- Cs2KI3 in P-3m1: r2SCAN+rVV10 average Bader volume per Cs atom 42.0 Å^3, average Bader volume per K atom 23.9 Å^3, average Bader volume per I atom 63.8 Å^3
- CaSiSe$_{3}$ in P2$_{1}$/c: r2SCAN+rVV10 average Bader volume per Ca atom 15.1 Å^3, average Bader volume per Si atom 8.5 Å^3, average Bader volume per Se atom 38.7 Å^3
- Ca$_{2}$Pd$_{7}$In$_{12}$ in P$\bar{6}$: r2SCAN average Bader volume per Ca atom 15.7 Å^3, average Bader volume per Pd atom 22.9 Å^3, average Bader volume per In atom 21.1 Å^3
- Ni$_{3}$TiS$_{4}$ in P$\bar{4}$3m: r2SCAN average Bader volume per Ni atom 13.3 Å^3, average Bader volume per Ti atom 8.9 Å^3, average Bader volume per S atom 25.1 Å^3
- Zr$_{4}$NiN$_{2}$ in Cmcm: r2SCAN average Bader volume per Zr atom 14.4 Å^3, average Bader volume per Ni atom 22.0 Å^3, average Bader volume per N atom 12.8 Å^3
- C$_{18}$H$_{14}$CuN$_{8}$ in P$\bar{1}$: r2SCAN+rVV10 average Bader volume per Cu atom 9.4 Å^3, average Bader volume per C atom 10.3 Å^3, average Bader volume per N atom 17.0 Å^3, average Bader volume per H atom 6.2 Å^3
- TlMoO2(PO4) in Fddd: r2SCAN average Bader volume per Tl atom 30.2 Å^3, average Bader volume per Mo atom 9.1 Å^3, average Bader volume per P atom 2.8 Å^3, average Bader volume per O atom 15.0 Å^3
- C6H10Cl2N2 in C2/c: r2SCAN+rVV10 average Bader volume per C atom 10.9 Å^3, average Bader volume per H atom 4.1 Å^3, average Bader volume per N atom 13.0 Å^3, average Bader volume per Cl atom 34.1 Å^3
- TlCeBr4 in C2/c: r2SCAN+U average Bader volume per Tl atom 33.2 Å^3, average Bader volume per Ce atom 21.8 Å^3, average Bader volume per Br atom 41.0 Å^3
- Ag$_{6}$AmF$_{12}$ in P$\bar{1}$: r2SCAN average Bader volume per Ag atom 18.6 Å^3, average Bader volume per Am atom 16.3 Å^3, average Bader volume per F atom 14.3 Å^3
- BaZn in P6$_{3}$/mmc: r2SCAN+rVV10 average Bader volume per Ba atom 48.3 Å^3, average Bader volume per Zn atom 29.6 Å^3
- CaAu$_{6}$Zn$_{2}$ in P6/mmm: r2SCAN average Bader volume per Ca atom 13.5 Å^3, average Bader volume per Au atom 24.3 Å^3, average Bader volume per Zn atom 15.0 Å^3
- VFeNi2 in P4/mmm: r2SCAN average Bader volume per V atom 9.5 Å^3, average Bader volume per Fe atom 11.5 Å^3, average Bader volume per Ni atom 12.2 Å^3
- Li$_{8}$Fe$_{4}$O$_{11}$ in P1: r2SCAN+U average Bader volume per Li atom 3.0 Å^3, average Bader volume per Fe atom 8.1 Å^3, average Bader volume per O atom 14.1 Å^3
- CuMn$_{3}$Cr$_{8}$Se$_{16}$ in R3m: r2SCAN average Bader volume per Cu atom 15.6 Å^3, average Bader volume per Mn atom 15.0 Å^3, average Bader volume per Cr atom 10.8 Å^3, average Bader volume per Se atom 27.9 Å^3
- K3CdZn2F9 in P-3m1: r2SCAN average Bader volume per K atom 18.8 Å^3, average Bader volume per Cd atom 13.4 Å^3, average Bader volume per Zn atom 8.3 Å^3, average Bader volume per F atom 14.3 Å^3